At the PBEsol+DMFT level, hexagonal BaFeO3 shows a maximum long-time d-shell magnetic moment in the paramagnetic phase of 4.502 μ_B and a max. instantaneous d moment of 4.556 μ_B. At the PBEsol+DMFT level, Mn1 Ni3 Sn8 [P422] shows a maximum long-time d-shell magnetic moment in the paramagnetic phase of 2.949 μ_B and a max. instantaneous d moment of 3.227 μ_B. At the PBEsol+DMFT level, the (010) surface of La5CoAu2 [Pbam] (12.4 Å film) shows a maximum long-time d-shell magnetic moment in the paramagnetic phase of 0.032 μ_B, a max. instantaneous d moment of 1.407 μ_B and a quasiparticle mass renormalisation of 1.010. At the PBEsol+DMFT level, the (100) surface of CoPt8 [I4/mmm] (4.1 Å film) shows a maximum long-time d-shell magnetic moment in the paramagnetic phase of 1.833 μ_B and a max. instantaneous d moment of 2.012 μ_B. According to PBEsol+DMFT, ZrCoNiZn [F-43m] has a maximum long-time d-shell magnetic moment in the paramagnetic phase of 0.409 μ_B, a max. instantaneous d moment of 1.447 μ_B and a quasiparticle mass renormalisation of 1.492. According to PBEsol+DMFT, Vac_Si⁰ (10-fold site) in Mo2 Ni1 Ru1 Si2 [R3m] (24-atom cell) has a maximum long-time d-shell magnetic moment in the paramagnetic phase of 0.376 μ_B and a max. instantaneous d moment of 1.857 μ_B. At the PBEsol+DMFT level, Co1 In2 [Fddd] shows a maximum long-time d-shell magnetic moment in the paramagnetic phase of 0.362 μ_B, a max. instantaneous d moment of 1.423 μ_B and a quasiparticle mass renormalisation of 1.509. According to PBEsol+DMFT, Fe substituting for Pt in Hf6PtBi [Pm-3] (1 in 4) has a maximum long-time d-shell magnetic moment in the paramagnetic phase of 1.415 μ_B and a max. instantaneous d moment of 2.256 μ_B.